First-principles data

LAK on r2SCAN geometries run on melt-quenched amorphous InGaZnO4 (quench rate 3 K/ps), O atom (bonded to 2 In and 1 Zn; 3.77 Å from the defect) at interstitial H (charge -1; as H on metal; nearest metals In at 1.8 Å, Ga at 2.1 Å, Ga at 2.6 Å, Ga at 2.8 Å and Ga at 2.8 Å) (remark: such values missed their lab check; a learned potential made the glass; usually not the lowest form at this charge; includes a lasting rearrangement of the glass; the sign means little, as η is near 1) finished: quadrupole coupling C_Q of ¹⁷O = 4.03 MHz